| crystal | space group | functional | result |
|---|---|---|---|
| Pd2AuZn5 | I4/mmm | r2SCAN | magnitude of the Au quadrupole coupling constant 20.5 MHz; highest-frequency Au NQR line 10.2 MHz |
| rhombohedral SrAu6Al intermetallic | R-3m, #166 | r2SCAN | magnitude of the Au quadrupole coupling constant 171 MHz; highest-frequency Au NQR line 88.3 MHz |
| orthorhombic BaAuAl2 intermetallic | Cmcm, #63 | r2SCAN | magnitude of the Au quadrupole coupling constant 207 MHz; highest-frequency Au NQR line 112 MHz |
| CaOs2P2 | I4/mmm | r2SCAN | magnitude of the Os quadrupole coupling constant 254 MHz; highest-frequency Os NQR line 127 MHz |
| triclinic C14H24AuKN2O6S2 | P-1, #2 | r²SCAN+rVV10 | magnitude of the Au quadrupole coupling constant 716 MHz; highest-frequency Au NQR line 366 MHz |
| orthorhombic PaCoAu intermetallic | Cmcm, #63 | r2SCAN | magnitude of the Au quadrupole coupling constant 270 MHz; highest-frequency Au NQR line 135 MHz |
| Ba8Pd3Cu | R-3m | r²SCAN+rVV10 | magnitude of the Cu quadrupole coupling constant 5.81 MHz; highest-frequency Cu NQR line 2.91 MHz |
| triclinic C16H16HgN2O8S2 | P-1, #2 | r²SCAN+rVV10 | magnitude of the Hg quadrupole coupling constant 410 MHz; highest-frequency Hg NQR line 216 MHz |
| trigonal silver rhodium iridium oxide (AgRhIrO6) | P-31c, #163 | r2SCAN | magnitude of the Ir quadrupole coupling constant 86.8 MHz; highest-frequency Ir NQR line 44.0 MHz |
| orthorhombic MgPd5Au2 intermetallic | Pbam, #55 | r2SCAN | magnitude of the Au quadrupole coupling constant 72.7 MHz; highest-frequency Au NQR line 36.6 MHz |
| orthorhombic SrAu2Ga intermetallic | Pnma, #62 | r2SCAN | magnitude of the Au quadrupole coupling constant 369 MHz; highest-frequency Au NQR line 199 MHz |
| Mg2IrGa3 | P63/mmc | r2SCAN | magnitude of the Ir quadrupole coupling constant 225 MHz; highest-frequency Ir NQR line 113 MHz |
| Ca2Au4Zn5 | Fmmm | r2SCAN | magnitude of the Au quadrupole coupling constant 193 MHz; highest-frequency Au NQR line 96.9 MHz |
| monoclinic HgC2NH8Br3 | P2_1/m, #11 | r²SCAN+rVV10 | magnitude of the Hg quadrupole coupling constant 334 MHz; highest-frequency Hg NQR line 187 MHz |
| LaIrIn | Pnma | r2SCAN | magnitude of the Ir quadrupole coupling constant 529 MHz; highest-frequency Ir NQR line 278 MHz |
| tetragonal LaAuGa5 intermetallic | P4/mmm, #123 | r2SCAN | magnitude of the Au quadrupole coupling constant 23.0 MHz; highest-frequency Au NQR line 11.5 MHz |
| rhombohedral Cu6AuZn12 intermetallic | R-3, #148 | r2SCAN | magnitude of the Au quadrupole coupling constant 28.1 MHz; highest-frequency Au NQR line 14.0 MHz |
| rhombohedral MgAu2Zn4 intermetallic | R-3m, #166 | r2SCAN | magnitude of the Au quadrupole coupling constant 125 MHz; highest-frequency Au NQR line 62.6 MHz |
| Zr2Ir2Zn | Immm | r2SCAN | magnitude of the Ir quadrupole coupling constant 572 MHz; highest-frequency Ir NQR line 319 MHz |
| rhombohedral Sc4Ir2Au intermetallic | R-3m, #166 | r2SCAN | magnitude of the Au quadrupole coupling constant 18.0 MHz; highest-frequency Au NQR line 9.01 MHz |
| Ba2IrBiN | P4/mmm | r²SCAN+rVV10 | magnitude of the Ir quadrupole coupling constant 1241 MHz; highest-frequency Ir NQR line 621 MHz |
| tetragonal LaIrBN | P4/nmm, #129 | r2SCAN | magnitude of the Ir quadrupole coupling constant 1085 MHz; highest-frequency Ir NQR line 542 MHz; principal EFG component Vzz at the B site -1.17 ×10²¹ V/m²; magnitude of the B quadrupole coupling constant 1.15 MHz; highest-frequency B NQR line 0.576 MHz |
| orthorhombic La2NiIr intermetallic | Amm2, #38 | r2SCAN | magnitude of the Ir quadrupole coupling constant 311 MHz; highest-frequency Ir NQR line 157 MHz |
| monoclinic Mg8Pd2Au intermetallic | C2/m, #12 | r2SCAN | magnitude of the Au quadrupole coupling constant 104 MHz; highest-frequency Au NQR line 55.6 MHz |